When SnCeMg (I4/mmm, tetragonal) is calculated with PBEsol (remark: without LO-TO splitting), the highest zone-center phonon is 242 cm⁻¹.
We ran PBEsol on CrMn2Ni (Fm-3m) (+2.4% biaxial strain in the (001) plane) (remark: doubtful; without LO-TO splitting) and found that its highest zone-center phonon is 263 cm⁻¹.
When LuNa3Br6 (R3, rhombohedral) (cell parameters taken from Na3LuCl6) is calculated with PBEsol (remark: without LO-TO splitting), the highest zone-center phonon is 229 cm⁻¹.
We ran MACE-MPA-0 (machine-learned potential) on CdPb4S3Se2 (R3m, rhombohedral) (remark: without LO-TO splitting) and found that its highest zone-center phonon is 249 cm⁻¹.
We ran PET-OMat-S (machine-learned potential) on TaCaN2 (R-3m, rhombohedral) (remark: without LO-TO splitting) and found that its highest zone-center phonon is 596 cm⁻¹.
When WB2 (R-3m) is calculated with PET-OMat-S (machine-learned potential) (remark: without LO-TO splitting), the highest zone-center phonon is 889 cm⁻¹.
We ran HSE06 on In4ZnP4S (R3m, rhombohedral) (remark: without LO-TO splitting) and found that its highest zone-center phonon is 359 cm⁻¹.
We ran N12 on Be2HgZnTe4 (Pmm2) (remark: without LO-TO splitting) and found that its highest zone-center phonon is 447 cm⁻¹.